Calculated properties

The reaction [C6H6N]* + HfCpCl3 → Cl* + [C6H6N]Hf(C5H5)Cl2 (HfCpCl3 = trichloro(cyclopentadienyl)hafnium) at a full inhibitor layer of aniline (bound by aniline + OH* → C6H6N* + H2O; 4.2 per nm²), less one molecule per cell, on amorphous HfO2 surface with an OH density of 6.7 nm⁻² (1.19 nm² supercell) was studied in HSE06-D3(BJ)//r2SCAN+rVV10 (remark: not checked against measurements; one patch of a glass that a learned potential made), where its ΔE_r for non-interacting reactants going to non-interacting products equals 0.29 eV.
Within r2SCAN+rVV10, the reaction C2H5S* → C2H5* + S* at a full inhibitor layer of diethyl disulfide (bound by Et2S2 → 2 C2H5S*; 2.8 per nm²) on bare TiN(100) slab (1.78 nm² supercell) is found to have a d_TS(S–C) of the bond cleaved in the reaction of 2.47 angstrom and a lower bound for the imaginary normal-mode frequency of the first-order saddle point of 371 cm^-1.